Simulation summary

We ran optB86b-vdW on r2SCAN geometries on Rh solute in NbN in P6̄m2, hexagonal (rich limits set by the pure elements or spontaneous vacancies, ignoring other compounds) (remark: the same calculation in r2SCAN missed its lab check) and found that its Nb-rich equilibrium activation enthalpy of diffusion via V_Nb, with its most stable site as the zero of energy is 5.83 eV and its N-rich equilibrium activation enthalpy of diffusion via V_Nb, with its most stable site as the zero of energy is 3.16 eV.
When Ta solute in Nb₄N₃ in I4/mmm, tetragonal (rich limits set by the pure elements or spontaneous vacancies, ignoring other compounds) is calculated with PBEsol on r2SCAN geometries (remark: the same calculation in r2SCAN missed its lab check), the Nb-rich equilibrium activation enthalpy of diffusion via V_Nb, with its most stable site as the zero of energy is 5.57 eV and the N-rich equilibrium activation enthalpy of diffusion via V_Nb, with its most stable site as the zero of energy is 3.54 eV.
When Sb solute in NbC in Fm3̄m, cubic (rich limits set by the pure elements or spontaneous vacancies, ignoring other compounds) is calculated with r2SCAN (remark: this method missed its lab check; this route is in doubt), the Nb-rich equilibrium activation enthalpy of diffusion via V_Nb, with its most stable site as the zero of energy is 7.74 eV, the Nb-rich equilibrium activation enthalpy of diffusion via V_C, with its most stable site as the zero of energy is 5.52 eV, the C-rich equilibrium activation enthalpy of diffusion via V_Nb, with its most stable site as the zero of energy is 7.68 eV and the C-rich equilibrium activation enthalpy of diffusion via V_C, with its most stable site as the zero of energy is 5.71 eV.
When Rh solute in Nb₂N in P3̄1m, trigonal (rich limits set by the pure elements or spontaneous vacancies, ignoring other compounds) is calculated with PBEsol on r2SCAN geometries (remark: the same calculation in r2SCAN missed its lab check), the Nb-rich equilibrium activation enthalpy of diffusion via V_Nb, with its most stable site as the zero of energy is 5.72 eV and the N-rich equilibrium activation enthalpy of diffusion via V_Nb, with its most stable site as the zero of energy is 4.11 eV.
When Mo solute in NbSi₂ in P6₂22, hexagonal (rich limits set by the pure elements or spontaneous vacancies, ignoring other compounds) is calculated with optB86b-vdW on r2SCAN geometries (remark: the same calculation in r2SCAN missed its lab check; this route is in doubt), the Nb-rich equilibrium activation enthalpy of diffusion via V_Nb, with its most stable site as the zero of energy is 8.45 eV and the Si-rich equilibrium activation enthalpy of diffusion via V_Nb, with its most stable site as the zero of energy is 6.85 eV.